amorphous InGaZnO4 (cooled at 270 K/ps), O atom (bonded to 3 In and 1 Zn; 3.14 Å from the defect) at an O vacancy holding one H (charge -1; as H on metal; the missing O was bonded to 1 In, 1 Ga and 1 Zn; nearest metals Zn at 1.6 Å, In at 2.0 Å, Ga at 2.5 Å, Zn at 3.1 Å and Zn at 3.5 Å)
functional: r²SCAN
remark: not checked against measurements; a learned potential made the glass; it may ionize in a larger cell; metals trap two of the electrons, and in HSE06 such forms are almost never as stable as charge +1; includes a lasting rearrangement of the glass; without the cell's charged background, about 0.2 eV higher per unit of positive charge; with the core hole its sign may differ
O 1s binding energy shift without final-state effects, relative to the O average in the defect-free film: 0.35 eV
initial-state chemical shift of the O 1s XPS binding energy from the same atom's defect-free value: -0.03 eV

In-Ga-O in the amorphous phase (In:Ga at. ratio 1:5), O atom (bonded to 1 In and 3 Ga; 2.59 Å from the defect) at interstitial H (charge -1; as H on metal; nearest metals Ga at 1.7 Å, In at 2.0 Å, Ga at 3.1 Å, Ga at 3.2 Å and Ga at 3.2 Å)
functional: r²SCAN
remark: not checked against measurements; a learned potential made the glass; usually not the lowest form at this charge; includes a lasting rearrangement of the glass; without the cell's charged background, about 0.2 eV higher per unit of positive charge; with the core hole its sign may differ
O 1s binding energy shift without final-state effects, relative to the O average in the defect-free film: -0.43 eV
initial-state chemical shift of the O 1s XPS binding energy from the same atom's defect-free value: -0.07 eV